Simulation summary

* Cs2PbSnI6 [Pmc21], +1.5% biaxial strain in the (001) plane, other dimensions held: PET-OMAD-S+D3(BJ) (machine-learned potential) E_strain 2.029 meV per atom, mean in-plane stress σ∥ (positive = tensile) 0.519 GPa
* AuTeI [No. 14], +3% biaxial strain in (010), no Poisson relaxation: PBE+D3(BJ) E_strain 8.055 meV per atom, mean in-plane stress σ∥ (positive = tensile) 1.279 GPa
* ordered Hf0.5Zr0.5O2 [No. 115], -2% [001] uniaxial strain: GGA-PBEsol E_strain 4.831 meV per atom, σ (uniaxial, tension positive) -6.893 GPa
* 2H-SnS2 [P-3m1], -3% uniaxial strain along [11-20], other dimensions held: PBE+D3(BJ) E_strain 8.574 meV per atom, σ (uniaxial, tension positive) -4.218 GPa
* zinc metaphosphate (ZnP2O6) [No. 9], -1% [010] uniaxial strain: GGA-PBEsol E_strain 0.395 meV per atom, σ (uniaxial, tension positive) -0.616 GPa
* Zn2InAl3O8 [Cm], -4.5% biaxial strain in the (100) plane, other dimensions held: MACE-MPA-0 (machine-learned potential) E_strain 64.58 meV per atom, mean in-plane stress σ∥ (positive = tensile) -23.89 GPa
* ordered Sn0.4Ge0.6Se [No. 12], +2% equibiaxial strain in (001): GGA-PBEsol E_strain 6.414 meV per atom, mean in-plane stress σ∥ (positive = tensile) 2.214 GPa
* TaNbN2 [P-6], -0.8% biaxial strain in the (0001) plane: PET-OMat-S (machine-learned potential) E_strain 2.970 meV per atom, mean in-plane stress σ∥ (positive = tensile) -5.143 GPa